Compound, System, Functional, Remark, d(COM–sheet mid-plane) [Å], COM-to-defect-center distance projected onto the sheet plane [Å], Bader charge of the molecule's atoms together [e], "d_min(C···C), molecule to sheet [Å]", Shortest O(molecule)–C(sheet) distance [Å], O-C distance between the molecule's formerly bonded atoms [Å]
one CO molecule on suspended graphene with a pore of one removed hexagon (six atoms), "dissociated, with chemical bonding to the sheet", r2SCAN+rVV10, "one such state, which may not be the lowest", 0.00, 0.85, -0.99, 1.46, 1.45, 2.977